Computed values

At the RPBE ΔSCF on r²SCAN+rVV10 geometries level, a C atom (in C11H10Co2O5; bonded to O and Co, and to Ir of the surface; one of 2 alike) of the adsorbed product of the step CCTBA → CO* + C11H10Co2O5* (CCTBA dissociates at its Co-C bond) on bare Ir(111) (coverage 0.98 per nm²) (remark: its lab check passed, but had no case like this; the product may have lower forms) shows a C 1s binding energy (referenced to the Fermi level, calibrated to one measured line) of 285.51 eV.
According to r²SCAN ΔSCF on r²SCAN+rVV10 geometries, a C atom (bonded to 3 H and N; one of 8 alike) of intact adsorbed Hf(NMe2)4 on clean (10-10) surface of β-Si3N4 (surface coverage 0.76 nm⁻²) (remark: its lab check passed, but had no case like this; at best metastable, as a reacted form is lower; a bond of the surface opens) has a C 1s binding energy (referenced to the vacuum level of the adsorbate-free surface, calibrated to one measured line) of 292.60 eV.